Computed values

At the r2SCAN+SOC level, a neutral native B interstitial in Pt$_6$Ca$_3$B$_2$Si (C2/m) (36-atom host supercell) shows a density of states within about 0.4 eV of the Fermi level of 0.314 states/eV per atom.
At the r²SCAN level, a neutral Ge vacancy (site 5 of 5) in SnGe11 (C222) (24-atom cell) shows a density of states within about 0.4 eV of the Fermi level of 0.203 states/eV per atom.